baddeleyite-type HfO₂, vacancy–S complex (Va(O)–S(O)), charge -1, spin 1/2, on the O site with 3 Hf at a mean 2.08 Å and the O site with 3 Hf at a mean 2.08 Å, about C1 symmetry, nucleus: Hf with 6 O at 2.03 to 2.30 Å and 1 S at 3.32 Å, 3.87 Å from the atom with the most spin by DD-PBE0 on HSE06 geometries (remark: this charge is never the stable one) → spin density integrated over the atom's Voronoi cell -0.024 electrons